Calculated properties

1. CaLaMg₄As₄ in C2/m: r2SCAN density of states within about 0.4 eV of the Fermi level 0.255 states/eV per atom, energy of mixing from CaMg2As2 and LaMg2As2 in the P-3m1 structure 17.75 meV/atom